formula & system & method & remark & ¹¹⁵In NQCC (C_Q) [MHz] \\
\hline
underdense amorphous InGaZnO$_{4}$ of density 5.24 g/cm³ & In atom (bonded to 6 O; 3.07 Å from the defect) at interstitial H (charge -1; as H on metal; nearest metals Zn at 1.7 Å, Zn at 1.8 Å, In at 3.1 Å, In at 3.4 Å and Zn at 3.7 Å) & HSE06 on r2SCAN geometries & such values missed their lab check, which had only other elements; a learned potential made the glass; the structure isn't a minimum in HSE06; usually not the lowest form at this charge; includes a lasting rearrangement of the glass & -157 \\